Simulation summary

SiH2F* → SiHF* + H* on the Si-terminated CoSi2(111) surface by rev-vdW-DF2 => silicon-hydrogen distance in the activated complex (bond being broken) 2.13 Å, imaginary frequency of the transition state (magnitude, rigid slab) 125 cm^-1, q_ads(TS), net Bader charge -0.34 e, ZPVE correction to the forward barrier height -0.05 eV
SiH2Cl2* → SiHCl2* + H* on the Si-terminated NbSi2(10-12) surface by rev-vdW-DF2 => silicon-hydrogen distance in the activated complex (bond being broken) 1.95 Å, imaginary frequency of the transition state (magnitude, rigid slab) 436 cm^-1, q_ads(TS), net Bader charge -0.73 e, ZPVE correction to the forward barrier height -0.05 eV
elementary step SiHN(CH3)2* → SiN(CH3)2* + H* at the Ni/Si-terminated (111) surface of NiSi by rev-vdW-DF2 => silicon-hydrogen distance in the activated complex (bond being broken) 2.09 Å, imaginary frequency of the transition state (magnitude, rigid slab) 292 cm^-1, q_ads(TS), net Bader charge -0.36 e, ZPVE correction to the forward barrier height -0.08 eV
TiSi(210) surface reaction SiH3Cl* → SiH2Cl* + H* (Si-terminated slab, cell edges b < c < a) by rev-vdW-DF2 => silicon-hydrogen distance in the activated complex (bond being broken) 2.07 Å, imaginary frequency of the transition state (magnitude, rigid slab) 613 cm^-1, q_ads(TS), net Bader charge -0.92 e, ZPVE correction to the forward barrier height -0.09 eV
splitting of surface-bound SiHCl3 into adsorbed SiCl3 and one hydrogen adatom on the silicon-terminated (112) face of tetragonal MoSi2 precovered with 16.9 fluorine atoms per square nanometer, 1.24 nm² surface supercell by rev-vdW-DF2 (remark: the surface itself rearranges; the layer rearranges into a higher form than its reference, and a lower one may exist; may include a further rebuilding of the surface; further bonds break past the saddle) => silicon-hydrogen distance in the activated complex (bond being broken) 2.34 Å, imaginary frequency of the transition state (magnitude, rigid slab) 24 cm^-1, q_ads(TS), net Bader charge -0.86 e, ZPVE correction to the forward barrier height -0.04 eV
Si2H6* → SiH3SiH2* + H* on Mo(110) precovered with 7.1 F/nm², 1.12 nm² surface supercell by rev-vdW-DF2 (remark: the barrier may be far too high, as the path may not begin at the reactant's lowest pose; the layer rearranges into a higher form than its reference, and a lower one may exist) => silicon-hydrogen distance in the activated complex (bond being broken) 2.06 Å, imaginary frequency of the transition state (magnitude, rigid slab) 488 cm^-1, q_ads(TS), net Bader charge -0.64 e, ZPVE correction to the forward barrier height -0.10 eV
Si–H bond cleavage in SiH* to form Si* and H* on Si-terminated PtSi(011) (axis convention b < a < c) by rev-vdW-DF2 => silicon-hydrogen distance in the activated complex (bond being broken) 1.93 Å, imaginary frequency of the transition state (magnitude, rigid slab) 469 cm^-1, q_ads(TS), net Bader charge 0.10 e, ZPVE correction to the forward barrier height -0.08 eV
SiHF* ⟶ SiF* + H* at the Si-terminated (011) facet of IrSi (lattice constants b < a < c) by rev-vdW-DF2 => silicon-hydrogen distance in the activated complex (bond being broken) 1.76 Å, imaginary frequency of the transition state (magnitude, rigid slab) 19 cm^-1, q_ads(TS), net Bader charge 0.66 e, ZPVE correction to the forward barrier height -0.05 eV
SiH2Br(a) → SiHBr(a) + H(a) on the Si-terminated (111) face of TiSi2, Strukturbericht C54 by rev-vdW-DF2 => silicon-hydrogen distance in the activated complex (bond being broken) 2.34 Å, imaginary frequency of the transition state (magnitude, rigid slab) 90 cm^-1, q_ads(TS), net Bader charge -0.75 e, ZPVE correction to the forward barrier height -0.05 eV
SiHF2* → SiF2* + H* on Ir(211) by rev-vdW-DF2 (remark: the saddle is mainly another motion than the bond's breaking) => silicon-hydrogen distance in the activated complex (bond being broken) 1.50 Å, imaginary frequency of the transition state (magnitude, rigid slab) 36 cm^-1, q_ads(TS), net Bader charge 0.38 e, ZPVE correction to the forward barrier height -0.01 eV
cleavage of a bond to H in SiH2N(C(CH3)(NCH3))(CH3)* forming SiHN(C(CH3)(NCH3))(CH3)* and H* on ruthenium (10-15) by rev-vdW-DF2 => silicon-hydrogen distance in the activated complex (bond being broken) 2.04 Å, imaginary frequency of the transition state (magnitude, rigid slab) 404 cm^-1, q_ads(TS), net Bader charge 0.04 e, ZPVE correction to the forward barrier height -0.06 eV
elementary step SiHCH2CHCH2* → SiCH2CHCH2* + H* at the Co/Si-terminated (100) surface of CoSi by rev-vdW-DF2 => silicon-hydrogen distance in the activated complex (bond being broken) 2.25 Å, imaginary frequency of the transition state (magnitude, rigid slab) 293 cm^-1, q_ads(TS), net Bader charge 0.12 e, ZPVE correction to the forward barrier height -0.04 eV